Relaxed structures from a DFT study of Cd on Al's site at the Al core of the 90° Shockley partial in AlSb (F-43m)

They can include metastable forms and reference structures, such as a clean host or a free molecule. Learned potentials proposed many of the starting structures, and made any amorphous part.

The defect in the dipole's cell (Al287CdSb288, net moment 1 μB), relaxed in r2SCAN:
576
Lattice="21.3824 -21.4636 0.0156 23.9224 21.4636 -0.0279 0 0 17.4789" pbc="T T T"
Sb 22.245 -18.338 0.014
Al 24.742 -17.428 0.017
Sb 24.632 -14.753 0.01
Sb 17.072 -14.747 0.013
Al 19.601 -13.85 0.014
Sb 11.962 -11.165 0.024
Sb 19.566 -11.17 0.011
Al 22.092 -10.279 0.008
Sb 22.132 -7.6 0.008
Sb 29.625 -7.615 0
Al 32.136 -6.755 0.022
Al 17.1 -6.695 0.003
Al 24.654 -6.699 0.005
Al 9.378 -6.62 0.02
Sb 32.197 -4.077 0.022
Sb 24.79 -4.019 0.003
Sb 9.202 -3.949 0.026
Al 4.17 -3.117 0.018
Al 19.796 -3.135 0.001
Al 27.314 -3.112 -0.005
Sb 20.157 -0.47 -0.003
Al 1.232 0.455 0.025
Sb 23.024 3.124 -0.003
Sb 38.586 3.089 0.014
Sb 15.597 3.236 -0.009
Al 25.562 4.04 -0.002
Al 41.112 4.038 -0.008
Al 18.104 4.058 -0.001
Sb 18.189 6.717 0.006
Sb 25.687 6.715 0.001
Sb 33.328 6.658 0.037
Al 20.692 7.604 0
Al 28.224 7.606 0.008
Al 35.873 7.589 0.004
Sb 13.215 10.25 -0.013
Sb 20.722 10.273 0.006
Sb 28.267 10.286 0.004
Al 15.719 11.115 0.029
Al 23.226 11.183 -0.003
Al 30.8 11.187 0.017
Sb 23.188 13.859 -0.006
Sb 30.782 13.872 0.001
Al 18.185 14.668 -0.008
Al 25.7 14.76 -0.007
Sb 25.578 17.437 -0.017
Al 20.545 18.312 -0.017
Sb 3.785 -0.448 0.093
Al 8.669 0.535 0.063
Al 33.303 3.955 0.091
Sb 15.694 13.775 0.075
Al 34.717 -3.28 0.216
Al 15.074 0.636 0.257
Sb 35.248 -0.669 0.736
Al 12.666 0.649 1.478
Sb 37.893 -0.666 1.934
Sb 13.421 -3.959 2.124
Sb 31.344 -0.499 2.129
Al 26.471 0.469 2.107
Sb 11.911 3.172 2.079
Al 9.473 7.636 2.122
Sb 18.486 -18.324 2.195
Al 21 -17.42 2.199
Sb 20.873 -14.748 2.195
Sb 28.358 -14.703 2.176
Al 15.758 -13.888 2.198
Al 23.385 -13.853 2.194
Sb 15.754 -11.188 2.191
Sb 23.346 -11.178 2.189
Sb 30.829 -11.176 2.167
Al 33.348 -10.361 2.183
Al 18.294 -10.281 2.199
Al 25.853 -10.272 2.191
Al 10.699 -10.213 2.211
Sb 33.339 -7.713 2.188
Sb 18.34 -7.593 2.203
Sb 25.885 -7.601 2.187
Sb 10.723 -7.5 2.196
Al 20.882 -6.705 2.195
Al 28.397 -6.721 2.182
Al 13.302 -6.625 2.156
Sb 5.469 -3.987 2.224
Sb 21.023 -4.024 2.199
Sb 28.499 -4.043 2.18
Al 38.26 -3.309 2.191
Al 31.008 -3.176 2.201
Al 15.998 -3.115 2.197
Al 23.562 -3.113 2.183
Al 7.995 -3.038 2.241
Sb 16.496 -0.465 2.246
Sb 23.91 -0.445 2.165
Al 19.005 0.445 2.2
Al 5.11 0.467 2.25
Al 42.794 0.474 2.153
Sb 4.599 3.12 2.185
Sb 19.284 3.114 2.186
Sb 26.835 3.132 2.171
Al 37.183 3.9 2.196
Al 21.798 4.025 2.185
Al 29.414 4.005 2.181
Al 7.048 4.105 2.159
Al 14.369 4.133 2.161
Sb 37.134 6.619 2.18
Sb 21.922 6.699 2.186
Sb 29.506 6.694 2.185
Sb 14.443 6.778 2.185
Al 16.957 7.595 2.193
Al 24.436 7.614 2.186
Al 32.062 7.573 2.231
Sb 16.971 10.253 2.209
Sb 24.482 10.292 2.185
Sb 32.096 10.281 2.201
Al 19.468 11.153 2.191
Al 27.004 11.197 2.186
Sb 19.429 13.822 2.191
Sb 26.982 13.878 2.181
Al 21.921 14.737 2.18
Al 29.508 14.794 2.186
Sb 21.797 17.411 2.169
Al 24.286 18.328 2.166
Sb 23.93 21 2.171
Al 35.833 -6.862 2.301
Sb 34.535 3.04 2.325
Sb 35.796 -4.21 2.428
Sb 7.716 -0.353 2.393
Al 33.791 0.46 2.659
Sb 12.786 -0.436 3.978
Al 38.904 0.457 4.237
Al 12.192 -3.05 4.283
Sb 27.592 -0.452 4.33
Sb 41.488 -0.464 4.276
Al 30.097 0.465 4.257
Sb 15.55 3.11 4.321
Al 41.106 4.028 4.344
Al 10.725 4.135 4.288
Sb 10.715 6.786 4.299
Al 20.546 18.332 4.347
Sb 22.251 -18.335 4.383
Al 24.75 -17.43 4.387
Sb 17.069 -14.759 4.377
Sb 24.628 -14.76 4.378
Al 19.599 -13.861 4.378
Al 27.123 -13.854 4.377
Sb 11.962 -11.181 4.388
Sb 19.57 -11.183 4.376
Sb 27.076 -11.19 4.373
Al 14.501 -10.253 4.38
Al 22.095 -10.287 4.374
Al 29.581 -10.325 4.358
Sb 29.578 -7.672 4.366
Sb 14.531 -7.557 4.367
Sb 22.138 -7.61 4.372
Al 32.097 -6.894 4.373
Al 17.086 -6.67 4.392
Al 24.655 -6.701 4.37
Al 9.46 -6.537 4.386
Sb 32.094 -4.258 4.362
Sb 39.483 -4.106 4.405
Sb 17.217 -3.981 4.419
Sb 24.786 -4.025 4.364
Sb 9.486 -3.806 4.385
Al 4.13 -3.132 4.391
Al 19.789 -3.115 4.392
Al 27.305 -3.125 4.36
Sb 3.779 -0.459 4.372
Sb 20.133 -0.447 4.437
Al 15.275 0.426 4.427
Al 1.253 0.462 4.354
Al 22.696 0.458 4.379
Sb 23.037 3.125 4.365
Sb 30.664 3.098 4.392
Sb 38.561 3.115 4.362
Sb 8.234 3.264 4.362
Al 18.053 4.006 4.367
Al 25.576 4.036 4.357
Sb 33.322 6.645 4.443
Sb 18.167 6.679 4.376
Sb 25.702 6.718 4.364
Al 13.213 7.64 4.368
Al 20.673 7.58 4.37
Al 28.239 7.619 4.365
Al 35.872 7.572 4.374
Sb 13.209 10.288 4.373
Sb 20.711 10.252 4.37
Sb 28.293 10.309 4.366
Al 15.728 11.103 4.402
Al 23.214 11.169 4.37
Al 30.831 11.23 4.375
Sb 15.713 13.753 4.446
Sb 23.178 13.845 4.365
Sb 30.843 13.935 4.364
Al 18.186 14.688 4.386
Al 25.687 14.747 4.363
Sb 25.55 17.421 4.358
Al 33.289 3.939 4.51
Al 34.513 -3.304 4.605
Al 8.813 0.672 4.686
Sb 34.01 -0.682 5.142
Al 11.172 0.653 5.783
Sb 31.353 -0.669 6.31
Sb 11.908 3.165 6.439
Sb 30.83 -11.178 6.544
Al 30.962 -3.3 6.535
Sb 37.901 -0.512 6.473
Al 26.453 0.485 6.535
Al 42.775 0.458 6.465
Al 14.4 4.037 6.517
Al 21.792 4.013 6.548
Sb 14.434 6.705 6.533
Al 9.476 7.628 6.501
Al 24.437 7.601 6.549
Sb 26.97 13.858 6.545
Al 21.922 14.744 6.548
Al 29.495 14.761 6.543
Sb 21.798 17.422 6.537
Al 24.288 18.336 6.541
Sb 23.952 21.013 6.508
Sb 18.461 -18.338 6.559
Al 20.981 -17.435 6.566
Sb 20.862 -14.76 6.566
Sb 28.359 -14.713 6.574
Al 15.803 -13.852 6.567
Al 23.376 -13.866 6.565
Sb 15.781 -11.17 6.557
Sb 23.336 -11.191 6.561
Al 18.317 -10.277 6.562
Al 25.842 -10.287 6.555
Al 33.341 -10.333 6.574
Al 10.7 -10.232 6.573
Sb 33.335 -7.682 6.584
Sb 18.363 -7.598 6.559
Sb 25.867 -7.619 6.557
Sb 10.712 -7.52 6.571
Al 35.841 -6.853 6.639
Al 28.379 -6.758 6.554
Al 20.9 -6.707 6.558
Al 13.269 -6.607 6.553
Sb 28.451 -4.093 6.553
Sb 5.468 -4.027 6.558
Sb 21.05 -4.031 6.559
Sb 13.325 -3.898 6.565
Al 38.22 -3.194 6.566
Al 7.988 -3.069 6.554
Al 23.583 -3.116 6.555
Al 15.939 -3.049 6.606
Sb 7.376 -0.446 6.645
Sb 23.928 -0.45 6.555
Al 18.835 0.447 6.621
Al 4.889 0.45 6.601
Sb 4.596 3.127 6.56
Sb 19.27 3.106 6.555
Sb 26.817 3.146 6.552
Al 29.379 4.037 6.551
Al 37.277 4.02 6.582
Al 7.062 4.09 6.574
Sb 21.919 6.692 6.553
Sb 29.492 6.718 6.559
Sb 37.192 6.704 6.558
Al 16.94 7.575 6.563
Al 32.044 7.602 6.598
Sb 16.965 10.237 6.585
Sb 24.48 10.279 6.552
Sb 32.087 10.299 6.569
Al 19.467 11.131 6.557
Al 27.002 11.178 6.551
Sb 19.44 13.797 6.556
Sb 35.807 -4.2 6.718
Sb 34.739 3.089 6.701
Sb 16.23 -0.375 6.774
Al 35.472 0.503 7.023
Sb 11.143 -0.437 8.293
Al 11.801 -3.036 8.631
Al 39.152 0.447 8.606
Al 30.356 0.462 8.612
Al 10.743 4.101 8.635
Sb 24.632 -14.756 8.749
Al 27.118 -13.812 8.742
Sb 27.09 -11.149 8.741
Al 14.504 -10.268 8.739
Al 22.096 -10.282 8.747
Al 29.603 -10.281 8.728
Sb 14.549 -7.576 8.713
Sb 22.139 -7.603 8.747
Sb 29.625 -7.614 8.741
Al 17.104 -6.698 8.742
Al 24.659 -6.697 8.744
Sb 39.472 -4.133 8.724
Sb 17.242 -4.021 8.737
Sb 24.8 -4.017 8.741
Al 19.806 -3.131 8.74
Al 27.322 -3.111 8.734
Sb 20.172 -0.468 8.734
Sb 41.656 -0.47 8.688
Sb 27.764 -0.448 8.657
Al 22.695 0.461 8.721
Sb 8.3 3.121 8.723
Sb 23.028 3.126 8.737
Sb 30.696 3.119 8.71
Sb 15.635 3.258 8.733
Al 25.564 4.041 8.737
Al 41.112 4.031 8.732
Al 18.126 4.079 8.742
Sb 18.202 6.734 8.747
Sb 25.688 6.716 8.741
Sb 10.711 6.755 8.679
Al 13.217 7.598 8.716
Al 20.703 7.614 8.74
Al 28.224 7.605 8.747
Al 35.873 7.584 8.744
Sb 13.214 10.25 8.726
Sb 20.727 10.281 8.746
Sb 28.267 10.286 8.743
Al 23.23 11.186 8.737
Sb 23.19 13.862 8.734
Sb 30.775 13.866 8.739
Al 18.184 14.669 8.732
Al 25.701 14.76 8.732
Sb 25.582 17.436 8.722
Al 20.541 18.312 8.723
Sb 22.242 -18.34 8.752
Al 24.74 -17.433 8.754
Sb 17.076 -14.757 8.753
Al 19.603 -13.856 8.754
Sb 11.961 -11.171 8.765
Sb 19.571 -11.177 8.75
Al 32.136 -6.755 8.762
Al 9.378 -6.667 8.76
Sb 32.197 -4.077 8.762
Sb 9.279 -3.988 8.761
Al 4.177 -3.122 8.756
Sb 3.775 -0.456 8.829
Al 8.655 0.431 8.794
Al 1.226 0.452 8.764
Sb 38.584 3.088 8.754
Al 33.302 3.954 8.83
Sb 33.327 6.657 8.777
Al 15.718 11.116 8.768
Al 30.802 11.182 8.757
Sb 15.693 13.775 8.814
Al 34.717 -3.28 8.955
Al 15.098 0.668 9.055
Sb 35.248 -0.669 9.476
Al 12.732 0.656 10.133
Sb 13.334 -3.894 10.746
Sb 37.893 -0.666 10.675
Al 26.475 0.47 10.846
Sb 11.937 3.165 10.796
Sb 18.486 -18.326 10.936
Al 20.999 -17.422 10.938
Sb 20.873 -14.75 10.936
Sb 28.36 -14.718 10.907
Al 15.759 -13.897 10.935
Al 23.385 -13.854 10.931
Sb 15.76 -11.2 10.925
Sb 23.347 -11.18 10.929
Sb 30.828 -11.178 10.907
Al 33.347 -10.362 10.922
Al 18.298 -10.287 10.935
Al 25.853 -10.271 10.928
Sb 33.339 -7.714 10.928
Sb 18.347 -7.6 10.938
Sb 25.886 -7.599 10.927
Sb 10.715 -7.513 10.944
Al 20.888 -6.707 10.931
Al 28.398 -6.719 10.922
Al 13.274 -6.6 10.861
Sb 21.039 -4.026 10.929
Sb 28.5 -4.042 10.921
Al 38.259 -3.309 10.932
Al 31.009 -3.175 10.942
Al 15.982 -3.077 10.898
Al 23.574 -3.111 10.919
Sb 31.343 -0.499 10.868
Sb 23.917 -0.443 10.904
Al 42.796 0.473 10.896
Sb 4.6 3.116 10.919
Sb 19.297 3.115 10.927
Sb 26.837 3.134 10.911
Al 37.182 3.899 10.937
Al 21.805 4.027 10.927
Al 29.415 4.006 10.921
Al 7.056 4.085 10.873
Al 14.381 4.146 10.888
Sb 37.133 6.617 10.922
Sb 21.927 6.702 10.926
Sb 29.506 6.694 10.926
Sb 14.45 6.788 10.924
Al 9.471 7.633 10.859
Al 16.963 7.604 10.931
Al 24.44 7.616 10.926
Sb 16.974 10.259 10.948
Sb 24.484 10.294 10.925
Sb 32.095 10.279 10.943
Al 19.47 11.157 10.93
Al 27.006 11.196 10.927
Sb 19.43 13.825 10.931
Sb 26.982 13.877 10.921
Al 21.922 14.739 10.92
Al 29.508 14.788 10.929
Sb 21.796 17.412 10.907
Al 24.284 18.327 10.902
Sb 23.934 21 10.915
Al 10.7 -10.225 10.955
Al 35.832 -6.862 11.041
Sb 5.494 -3.994 10.95
Al 8.027 -3.05 10.993
Sb 16.553 -0.453 10.988
Al 19.046 0.44 10.953
Al 5.093 0.46 10.986
Al 32.062 7.572 10.972
Sb 7.689 -0.375 11.134
Sb 34.534 3.04 11.065
Sb 35.795 -4.21 11.168
Al 33.79 0.46 11.398
Sb 12.769 -0.411 12.665
Al 12.199 -3.025 12.999
Sb 41.489 -0.463 13.017
Al 30.097 0.466 12.998
Al 38.904 0.457 12.977
Al 10.725 4.119 12.995
Sb 10.717 6.776 13.033
Sb 22.252 -18.335 13.122
Al 24.75 -17.429 13.12
Sb 17.069 -14.759 13.117
Sb 24.628 -14.759 13.116
Al 19.6 -13.861 13.118
Al 27.123 -13.854 13.104
Sb 11.963 -11.178 13.133
Sb 19.57 -11.183 13.116
Sb 27.076 -11.19 13.108
Al 22.095 -10.287 13.113
Al 29.582 -10.326 13.097
Al 14.499 -10.246 13.096
Sb 29.578 -7.672 13.107
Sb 22.138 -7.61 13.112
Sb 14.528 -7.547 13.065
Al 32.097 -6.894 13.113
Al 17.086 -6.669 13.116
Al 24.654 -6.7 13.109
Al 9.462 -6.533 13.137
Sb 32.094 -4.258 13.103
Sb 39.483 -4.106 13.145
Sb 17.221 -3.982 13.108
Sb 24.786 -4.025 13.105
Sb 9.494 -3.802 13.146
Al 4.134 -3.132 13.115
Al 19.793 -3.115 13.106
Al 27.305 -3.124 13.101
Sb 3.787 -0.458 13.122
Sb 27.592 -0.451 13.071
Al 15.268 0.422 13.137
Al 1.258 0.463 13.1
Al 22.714 0.458 13.127
Sb 15.552 3.108 13.05
Sb 23.042 3.126 13.109
Sb 30.665 3.098 13.133
Sb 38.561 3.115 13.102
Sb 8.226 3.269 13.091
Al 18.053 4.005 13.101
Al 25.579 4.038 13.099
Al 41.107 4.028 13.085
Sb 18.168 6.679 13.114
Sb 25.704 6.719 13.105
Al 13.212 7.64 13.102
Al 20.674 7.581 13.108
Al 28.24 7.621 13.106
Al 35.872 7.573 13.116
Sb 13.207 10.288 13.112
Sb 20.712 10.253 13.11
Sb 28.294 10.311 13.107
Al 15.727 11.103 13.141
Al 23.215 11.17 13.11
Al 30.832 11.232 13.119
Sb 23.179 13.846 13.105
Sb 30.845 13.938 13.107
Al 18.185 14.688 13.126
Al 25.688 14.748 13.102
Sb 25.552 17.422 13.087
Al 20.546 18.332 13.086
Sb 20.161 -0.45 13.186
Sb 33.323 6.646 13.184
Sb 15.713 13.752 13.186
Al 34.513 -3.305 13.346
Al 33.289 3.94 13.251
Al 8.785 0.673 13.405
Sb 34.01 -0.683 13.882
Al 11.151 0.678 14.463
Sb 31.352 -0.669 15.05
Sb 13.405 -3.928 15.196
Sb 37.9 -0.512 15.213
Al 42.777 0.46 15.206
Sb 11.903 3.174 15.167
Al 14.396 4.04 15.238
Al 9.481 7.624 15.235
Sb 18.463 -18.336 15.3
Al 20.984 -17.433 15.306
Sb 20.861 -14.758 15.307
Sb 28.356 -14.696 15.306
Al 23.376 -13.865 15.303
Al 15.801 -13.841 15.302
Sb 15.775 -11.156 15.286
Sb 23.334 -11.189 15.302
Sb 30.832 -11.181 15.282
Al 18.313 -10.271 15.298
Al 25.841 -10.288 15.292
Al 33.341 -10.332 15.314
Al 10.701 -10.214 15.317
Sb 33.335 -7.682 15.324
Sb 18.356 -7.592 15.292
Sb 25.865 -7.619 15.296
Sb 10.724 -7.5 15.318
Al 28.378 -6.758 15.294
Al 20.894 -6.705 15.295
Al 13.292 -6.6 15.26
Sb 28.448 -4.093 15.294
Sb 5.446 -4.019 15.287
Sb 21.036 -4.029 15.291
Al 30.96 -3.301 15.276
Al 38.222 -3.194 15.306
Al 7.962 -3.069 15.304
Al 15.963 -3.08 15.303
Al 23.574 -3.118 15.293
Sb 23.934 -0.453 15.304
Al 4.906 0.462 15.349
Al 26.456 0.485 15.28
Sb 4.593 3.134 15.297
Sb 19.264 3.104 15.292
Sb 26.818 3.147 15.294
Al 21.789 4.013 15.288
Al 29.38 4.039 15.292
Al 37.278 4.022 15.322
Al 7.051 4.114 15.294
Sb 14.433 6.706 15.27
Sb 21.917 6.691 15.293
Sb 29.494 6.719 15.3
Sb 37.193 6.706 15.298
Al 16.939 7.574 15.298
Al 24.435 7.601 15.289
Al 32.045 7.606 15.339
Sb 16.965 10.236 15.324
Sb 24.479 10.28 15.292
Sb 32.091 10.304 15.31
Al 19.467 11.131 15.296
Al 27.001 11.18 15.291
Sb 19.441 13.796 15.295
Sb 26.972 13.86 15.285
Al 21.922 14.744 15.288
Al 29.497 14.768 15.287
Sb 21.802 17.423 15.274
Al 24.292 18.337 15.276
Sb 23.954 21.014 15.251
Al 35.841 -6.853 15.379
Sb 7.402 -0.433 15.406
Al 18.835 0.445 15.353
Sb 34.74 3.09 15.441
Sb 35.808 -4.2 15.458
Sb 16.227 -0.398 15.481
Al 35.471 0.504 15.763
Sb 11.142 -0.36 16.999
Al 39.151 0.448 17.344
Sb 14.546 -7.568 17.448
Cd 11.892 -3.083 17.4
Sb 27.765 -0.45 17.4
Sb 41.654 -0.47 17.426
Al 30.357 0.461 17.353
Sb 30.697 3.119 17.45
Al 10.746 4.105 17.373
Sb 10.713 6.758 17.419
Al 27.117 -13.808 17.483
Sb 27.09 -11.146 17.481
Al 14.505 -10.256 17.476
Al 29.604 -10.282 17.466
Sb 39.475 -4.133 17.464
Sb 17.236 -4.018 17.476
Al 22.685 0.459 17.463
Sb 8.276 3.189 17.464
Al 13.219 7.599 17.455
